First-principles data

monoclinic TiNb3S8 [C2/m, #12] | rVV10 | DOS near EF (about ±0.4 eV): 0.547 states/eV per atom | shear modulus (VRH average): 30.56 GPa | modulus of elasticity (Hill average): 75.22 GPa | Hill-averaged Poisson ratio: 0.231
tetragonal BaCa3Zn2 [P4mm, #99] | optB86b-vdW | DOS near EF (about ±0.4 eV): 0.892 states/eV per atom